PET-OMAD-S+D3(BJ) (machine-learned potential) gives ordered MoS0.5Se1.5 [Pmm2, no. 25] an average volume per atom of 18.1 Å3/atom.
r²SCAN gives V4CrSe4 [I4/m, no. 87] an average volume per atom of 17.1 Å3/atom.
LDA (VWN) predicts that RhRu7 [Fm-3m] has a density of states N(E) averaged over approximately E_F ± 0.2 eV of 0.992 states/eV per atom.
G0W0+BSE gives BaSnF6 [Fm-3m] (+1.6% biaxial strain in the (111) plane, other dimensions held) a binding energy E_b of the lowest-energy direct exciton of 3.382 eV, an excitation energy of the lowest-lying bright excitonic state of 7.726 eV and a refractive index at 589 nm including excitonic effects of 1.346.
r²SCAN+D3(BJ) predicts that CBr3F3Si [C2/m, no. 12] (remark: doubtful) has a harmonic mean of the directional hole effective masses of 2.082 m_0.
r²SCAN predicts that cesium hexachlorocerate(IV) [Fm-3m, no. 225] has a formation energy from the elements of -2.36 eV per atom. When Cs2CeCl6 (phase not stated) is measured, the formation enthalpy is -1974.1 kJ/mol, or -2.2733 eV/atom (298 K).
r²SCAN gives Pt2CoRu5Al8 [I4/mmm] (+1% biaxial strain in the (100) plane) an average volume per atom of 13.4 Å3/atom.
PET-OMat-S (machine-learned potential) predicts that Al7P2As3Bi2 [R3m, no. 160] has a bulk modulus B_0 of 58 GPa.